DFT results

With HSE06 + SOC, we obtain for the junction between Al0.0625Ga0.9375As0.5Sb0.5 and In0.0625Al0.9375As on a (001) InP substrate an electron barrier from the first layer into the second layer of 0.0887 eV, a hole barrier from the first layer into the second layer of 0.747 eV, a calculated energy gap of the first layer of 0.824 eV and a calculated energy gap of the second layer of 1.66 eV. Calculations on a hexagonal WSe2(0001)/trigonal MgAl2C2(0001) stack with r2SCAN+rVV10 yield an interface separation energy of 0.623 J/m^2, a shortest nearest-neighbor distance across the interface of 2.73 angstrom and an interface dipole (ID) of 0.124 eV. With HSE06 + SOC, we obtain for the junction between In0.125Ga0.875As0.1875Sb0.8125 and In0.125Al0.1875Ga0.6875As0.125Sb0.875 on a (001) GaSb substrate an electron barrier from the first layer into the second layer of 0.263 eV, a hole barrier from the first layer into the second layer of 0.0497 eV, a calculated energy gap of the first layer of 0.355 eV and a calculated energy gap of the second layer of 0.667 eV. With r2SCAN+rVV10, we obtain for a Ca2N contact to GaS monolayer an ideal work of separation (unrelaxed) of 1.31 J/m^2, an interlayer distance of 2.30 angstrom, a contact work function of 3.61 eV and a ΔE_vac on adding the sheet of 0.347 eV. Calculations on a tetragonal CaZnF4(001)/orthorhombic AlGaN2(100) [wurtzite (11-20)] stack with r2SCAN+rVV10 yield an interface separation energy of 2.86 J/m^2, a shortest nearest-neighbor distance across the interface of 1.77 angstrom and an interface dipole (ID) of 0.228 eV. Calculations on the junction between Ca0.5Pb0.5SnO3 and CaSnO3 on a (001) TbScO3 substrate with a dielectric-dependent hybrid + SOC yield a hole barrier from the first layer into the second layer of 1.57 eV, a calculated energy gap of the first layer of 3.46 eV and a calculated energy gap of the second layer of 5.01 eV. Calculations on a cubic CdSe(110)/cubic Gd2O3(110) stack with r2SCAN+rVV10 yield an interface separation energy of 0.679 J/m^2, a shortest nearest-neighbor distance across the interface of 2.17 angstrom and an interface dipole (ID) of 2.01 eV. Calculations on monoclinic HfS3(001) covered by cubic Cu(110) with r2SCAN+rVV10 with HSE06 band edges (remark: this method failed a lab check: a barrier's change between two metals on one substrate) yield an n-type Schottky barrier height of 0.557 eV and a p-type Schottky barrier height of 1.38 eV. Calculations on a cubic Al(110)/cubic SiC2N4(110) stack with r2SCAN+rVV10 (remark: this method failed a lab check: work of separation) yield an interface separation energy of 0.174 J/m^2. With r2SCAN+rVV10, we obtain for a tetragonal CaO2(001)/tetragonal MgSb2O6(001) stack, coincidence cell 2 an interface separation energy of 1.24 J/m^2, a shortest nearest-neighbor distance across the interface of 2.37 angstrom and an interface dipole (ID) of -1.55 eV. Calculations on tetragonal SmSF(001) on top of cubic GaAs(100), coincidence cell 2 with r2SCAN+rVV10 with HSE06 band edges (remark: 4f levels left out) yield a hole barrier from the film into the substrate of -2.25 eV and an electron barrier from the substrate into the film of -1.51 eV. Calculations on a cubic CaS(100)/tetragonal AgAuF4(100) stack with r2SCAN+rVV10 yield an interface separation energy of 0.843 J/m^2, a shortest nearest-neighbor distance across the interface of 2.29 angstrom and an interface dipole (ID) of -1.26 eV. Calculations on the junction between CdTe and ZnTe on a (110) Zn0.5Cd0.5Te substrate with HSE06 + SOC yield an electron barrier from the first layer into the second layer of 0.247 eV, a hole barrier from the first layer into the second layer of 0.0836 eV, a calculated energy gap of the first layer of 1.21 eV and a calculated energy gap of the second layer of 1.55 eV. In the lab, the interface of ZnTe with CdTe shows a valence band offset of 0.1 eV (in size). Calculations on P21/c Co2Al9(001) on P42/mnm GeO2(100) with r2SCAN+rVV10 with HSE06 band edges (remark: this method failed a lab check: a barrier's change between two metals on one substrate) yield an n-type Schottky barrier height of -0.0469 eV and a p-type Schottky barrier height of 3.80 eV. With r2SCAN+rVV10 with HSE06 band edges, we obtain for cubic NaCl(100) on top of tetragonal ScPO4(110) a hole barrier from the film into the substrate of 1.22 eV and an electron barrier from the substrate into the film of 1.20 eV. With DFT-r2SCAN, we obtain for Ti8Ga4N (P4/mmm) (face: (0 0 1)) a contribution of {001} to the surface area of the equilibrium crystal shape (ECS) of 18 %. With r2SCAN+rVV10, we obtain for a cubic NaCl(110)/orthorhombic Sc2Se3(001) stack an interface separation energy of 0.998 J/m^2, a shortest nearest-neighbor distance across the interface of 2.66 angstrom and an interface dipole (ID) of -1.34 eV. Calculations on Sr5Cd3Sb3F7 (P4/nmm) with r2SCAN+rVV10 yield an average volume per atom of 20.9 Å3/atom. Calculations on a tetragonal CrO2(110)/cubic Sc3InN(110) stack, coincidence cell 2 with r2SCAN+rVV10 yield an interface separation energy of 5.05 J/m^2, a shortest nearest-neighbor distance across the interface of 1.99 angstrom and a V_CPD of 3.25 eV. Calculations on Ccce AuSn4(010) on P-3m1 La2O3(0001), fit 2 with r2SCAN+rVV10 with HSE06 band edges (remark: this method failed a lab check: a barrier's change between two metals on one substrate) yield an n-type Schottky barrier height of 2.17 eV and a p-type Schottky barrier height of 3.10 eV. Calculations on R-3m PtCoO2(01-12) on Fd-3m NdMg2(110) with r2SCAN+rVV10 yield an interface separation energy of 3.05 J/m^2, a shortest nearest-neighbor distance across the interface of 2.00 angstrom and a V_CPD of 1.80 eV. Calculations on a rhombohedral Bi(01-12)/orthorhombic AlGaN2(100) [wurtzite (11-20)] stack with r2SCAN+rVV10 (remark: this method failed a lab check: work of separation) yield an interface separation energy of 0.563 J/m^2. With DFT-r2SCAN, we obtain for the PtSi/BeTe(110) metal-semiconductor junction an interfacial energy of 1.09 J/m^2. Calculations on Zn5O4 (P-4m2) with DFT-r2SCAN yield a density of 5.50 g/cc, an atomisation energy per atom of 3.43 eV/atom and a density of states at the Fermi level of 0.031 per eV per atom. Calculations on a cubic NaF(100)/tetragonal Ca4Sb2O(001) stack with r2SCAN+rVV10 yield an interface separation energy of 0.570 J/m^2, a shortest nearest-neighbor distance across the interface of 2.35 angstrom and an interface dipole (ID) of -1.27 eV. With r2SCAN+rVV10, we obtain for a cubic CaS(100)/hexagonal MoS2(0001) stack an interface separation energy of 0.355 J/m^2, a shortest nearest-neighbor distance across the interface of 3.45 angstrom and an interface dipole (ID) of -0.142 eV. With r2SCAN, harmonic, we obtain for Re2Hf3Li (P-3m1) a minimum optical phonon frequency at q = 0 (r2SCAN, imaginary given as negative) of 106 1/cm, a r2SCAN frequency of the highest-lying Γ phonon before the LO-TO correction of 426 1/cm, a softest cell-doubling zone-boundary phonon in r2SCAN (imaginary frequencies given as negative) of 57 1/cm, a frequency of the leading phonon instability in r²SCAN (negative, 0 if no mode is unstable) of 0 1/cm, an ω_max (r2SCAN) of 428 1/cm and a r²SCAN mean phonon frequency of 170 1/cm. With DFT-r2SCAN, we obtain for α-FeSi2 on GaP(110) an interfacial energy of 1.87 J/m^2. With r2SCAN+rVV10 with HSE06 band edges, we obtain for hexagonal AlN(0001)B covered by hexagonal Ta2AlC(0001), coincidence cell 2 (remark: this method failed a lab check: a barrier's change between two metals on one substrate) an n-type Schottky barrier height of 2.86 eV and a p-type Schottky barrier height of 2.79 eV. Calculations on a (110) slab of SnGa2BeP4 (I-4) with DFT-r2SCAN (remark: may be polar) yield a surface energy γ of 1.01 J/m^2. With r2SCAN+rVV10 with HSE06 band edges, we obtain for cubic La2Zr2O7(110) on top of orthorhombic YAlO3(100), coincidence cell 2 a hole barrier from the film into the substrate of 0.958 eV and an electron barrier from the substrate into the film of -0.851 eV. With r2SCAN with HSE06 band edges, we obtain for the CoSi/ZnS(001) metal-semiconductor junction (remark: this method failed a lab check: a barrier's change between two contacts on one III–V crystal; this method failed a lab check: a barrier's change between two nitrides or other such compounds on Si or Ge) an n-type Schottky barrier height of 1.51 eV and a p-type Schottky barrier height of 1.85 eV.